DFT results

## hydroxylated (1̄11) face of monoclinic-phase HfO₂ bearing 2.3 terminal and 2.3 bridging OH groups per square nanometer, Cl atom (in Cl2P; bonded to P) of reacted PCl3 (split into Cl2P (on Hf and O) and Cl (on Hf)), adsorbed at an areal density of 0.76/nm²
PBEsol ΔSCF on r2SCAN+rVV10 geometries results
remark: not checked against measurements; other products may be lower
E_B(Cl 2p3/2) − E_B(Cl 2p3/2, Cl bonded to P in PCl₃ gas): -2.07 eV

## initially clean SrO-terminated tetragonal SrTiO₃(001) slab with 7.4 HCl per square nanometre adsorbed, cell area 1.21 nm²
r2SCAN+rVV10 results
remark: a rebuilt layer, which a real surface needn't reach; from a provisional projection
ICOHP averaged over the bonds from added Cl to its Sr neighbours (2 bonded, one or more over 0.6 Å higher than the Cl): -1.11 eV
ICOBI_avg(Cl–Sr) for introduced Cl bound to 2 Sr (the highest of them more than 0.6 Å above that Cl): 0.16

## near-interface Si vacancy, ZrO₂/SiO₂ on (001) Si, in Si, d = 1.7 Å from interface 1 (top Si(001) face/SiO₂), site CN = 4 (Si)
DFT-HSE06 results
remark: one site in one model; a nearby site is lower; a lower state of another sort isn't counted; the defect moves or rebonds away from this site; includes a wider rearrangement of the stack; this method missed its lab check
spacing of the (q/q−1) and (q+1/q) charge transition levels, U_eff = ε(q/q−1) − ε(q+1/q), at q = +1: 0.40 eV
spacing of the (q/q−1) and (q+1/q) charge transition levels, U_eff = ε(q/q−1) − ε(q+1/q), at q = 0: 0.27 eV

## rock-salt GaN co-doped with 8.33 at.% Ca and 8.33 at.% Sn (cation basis), zero pressure, one Ga₄₀Ca₄Sn₄N₄₈ SQS
r2SCAN+rVV10 results
Ga effective coordination number: 5.6
mean Ga bond length: 2.110 Å
Sn effective coordination number: 5.9
mean Sn bond length: 2.170 Å
Ca effective coordination number: 5.9
mean Ca bond length: 2.329 Å

## AlI₃* dissociation to AlI₂* and I* on the Al/Ni-terminated NiAl(110) surface at a preadsorbed Cl coverage of 7.5 nm⁻², A = 0.94 nm²
RPBE//rev-vdW-DF2 results
remark: it may split as it lands; the saddle has no imaginary mode on a rigid slab
E_a from the adsorbed reactant: 0.51 eV

## an extra Rh atom in densified amorphous SiO2, charge 0, mean over cells' lowest sites
DFT-r2SCAN results
remark: the glass is a bond-switching model
Bader charge on the Rh atom: 0.04 e
net spin moment: 1 μB

## 4H-silicon carbide (#186), O–Mg defect pair (Oᵢ–Mg_Si), 4H polytype, charge +1, spin 1/2, on the quasi-cubic site of Si, about C1 symmetry, nucleus: Si with 4 C at 1.86 to 1.90 Å, 1.87 Å from the atom with the most spin
DD-PBE0 on HSE06 geometries results
remark: the isotropic part lacks core polarization
²⁹Si isotropic hyperfine coupling constant: 24.7 MHz
anisotropic HF interaction constant b for ²⁹Si (defined by A∥ = a + 2b): 0.48 MHz

## zinc-blende indium(III) phosphide (#216), Pt-for-In substitution (Pt_In), ground-state configuration in each charge state
DFT-r2SCAN results
remark: the spin is unsure
V_rel (q = +1, E_F = VBM): -13.0 Å3
relaxation volume of the defect with charge +1, electron chemical potential at the CBM: 0.7 Å3
minimum dE_f/dε over defect orientations for biaxial tensile strain in the (001) plane, q = +1, E_F at the VBM: -12 meV/%
(dE_f/dε_∥)_max over orientations, (001) biaxial strain, tension positive, q = +1, E_F = E_VBM: 82 meV/%
strain sensitivity of the defect formation energy under [110] uniaxial tensile stress, signed minimum over orientations (q = +1, Fermi level at VBM): -6 meV/%
max. dE_f/dε over orientations (uniaxial stress ∥ [110], tensile ε > 0, q = +1, E_F = E_VBM): 40 meV/%

## gas-phase dissociation MgCpCl⁻ → MgCp⁻ + Cl
ωB97M-V//ωB97X-D3(BJ) results
remark: not checked against measurements
ΔE_diss(0 K): 4.14 eV

## diamond cubic silicon, Na–Au defect pair (Naᵢ–Au_Si), q = -1, S = 1/2, approximately C1 symmetry
DD-PBE0 on HSE06 geometries results
total spin-up minus spin-down population of the Au atoms: 0.18 electrons
total spin-up minus spin-down population of the Na atoms: 0.01 electrons
total spin-up minus spin-down population of the Si atoms: 0.81 electrons

## distorted, bare (100) slab of cubic TaN, surface N atom (bonded to 5 Ta, and to Si of the adsorbate; 0.6 Å below the adsorbate-free surface's top heavy atom) beside intact adsorbed SiH2(NEt2)2, adsorbed at an areal density of 0.65/nm²
r2SCAN ΔSCF on r2SCAN+rVV10 geometries results
remark: its lab check passed, but had no case like this; the thin slab distorts; the surface is metastable, as it has a lower form; the slab is probably too thin, so it may be 0.4 eV off
N 1s core-level binding energy (CLBE, Fermi-level reference, aligned to one measured peak): 397.95 eV
N 1s relative binding energy (substrate line set to zero): -0.47 eV
initial-state N 1s chemical shift referenced to the substrate signal: -0.79 eV
core-hole screening contribution to the N 1s BE shift relative to the substrate signal: 0.32 eV

## ScF₃(100) surface at its five-coordinated site, ligand transfer F* + SiHCl(CH3)2 → Cl* + SiHF(CH3)2, which hands Cl to a top Sc atom (originally bonded to 5 F), cell area 1.62 nm²
HSE06-D3(BJ)//r2SCAN+rVV10 results
remark: not checked against measurements
energy of the most stable bound configuration located relative to reactants at infinite separation: -1.53 eV
ΔE (most strongly bound state found → separated products): 1.28 eV

## corundum (aluminum oxide), interstitial Ir atom (Irᵢ), charge +2, spin 1/2, about Ci symmetry, nucleus: Al with 6 O at 1.81 to 2.09 Å, 2.87 Å from the atom with the most spin, mean of 2 alike
r2SCAN on HSE06 geometries results
remark: the isotropic part lacks core polarization
isotropic hyperfine parameter a for ²⁷Al: -3.29 MHz
b(²⁷Al) = (A_∥ − A_iso)/2: 0.65 MHz

## SiH₃CH₃* → SiH₂CH₃* + H* on the Si-terminated CoSi₂(111) surface with 1.8 PF₃/nm² preadsorbed, A = 1.12 nm²
rev-vdW-DF2 results
d(Si–H) at the transition state for the bond being cleaved: 1.73 Å
magnitude of the TS imaginary frequency with the slab atoms held fixed: 513 cm⁻¹
net charge on the adsorbate at the saddle point (Bader partitioning): -0.10 e
zero-point energy contribution to the forward activation barrier: -0.06 eV

## hydroxylated anatase TiO2(001), with 4.7 terminal OH per nm², intact adsorbed 1,3-dimethylimidazol-2-ylidene, coverage 0.78 per nm²
r2SCAN on r2SCAN+rVV10 geometries results
remark: the real surface's full reconstruction is left out; at best metastable, as a reacted form is lower
ΔVL on adsorption with respect to the adsorbate-free substrate: -1.21 eV

## amorphous In-Ga-O with In:Ga = 1:2, O atom (bonded to 1 In and 2 Ga at 1.94 to 2.19 Å), quenched sample no. 3, free of defects
HSE06 on r2SCAN geometries results
remark: such values missed their lab check; a learned potential made the glass
¹⁷O quadrupolar coupling constant C_Q: 3.10 MHz